Computed values

Formula & Space group & Theory & HSE06 band gap change under 1% in-plane tensile strain [meV] \\
\hline
trigonal K$_{2}$NaLiNb$_{4}$O$_{8}$ & P$\bar{3}$m1, #164 & HSE06, on r²SCAN+rVV10's cells & -232 \\
trigonal MgZnScAlS$_{5}$ & P3m1, #156 & HSE06, on optB86b-vdW's cells & 212 \\